hexagonal Co3Ni in No. 194 by EAM (force field) -> atomic volume 11.1 Å³ per atom
Ag8InSn2 in C2/m by r²SCAN -> atomic volume 19.0 Å³ per atom
tetragonal Hg2MgSTe2 in No. 119, ε_biax = -0.5% in the (110) plane by PET-OMat-S (machine-learned potential) -> atomic volume 32.5 Å³ per atom
orthorhombic Al2In2NSb3 in No. 25 by MS1 -> atomic volume 26.1 Å³ per atom
BaCuSeO6 in P312 by GAM -> atomic volume 14.5 Å³ per atom
triclinic C10H10AgN2S8 in No. 2 by r2SCAN+D3(BJ) -> atomic volume 13.0 Å³ per atom
orthorhombic Se8VW3 in No. 25 by optPBE-vdW -> atomic volume 21.5 Å³ per atom
rhombohedral La2O6SnSr in No. 146, ε_biax = +2% in the (0001) plane by PBEsol -> atomic volume 15.8 Å³ per atom
rhombohedral Hg4SSe2Te in No. 160, ε_biax = +1.5% in the (10-10) plane by PBEsol -> atomic volume 29.8 Å³ per atom
triclinic As2O2S in No. 1, P1 atomic arrangement with 44% mixed pairs by rev-vdW-DF2 -> atomic volume 19.6 Å³ per atom
AgNCO in Cmcm by r2SCAN+D3(BJ) -> atomic volume 14.5 Å³ per atom
tetragonal F2Fe2OSe2Sr2 in No. 139, AFM, alternating (101) planes by PBEsol -> atomic volume 16.3 Å³ per atom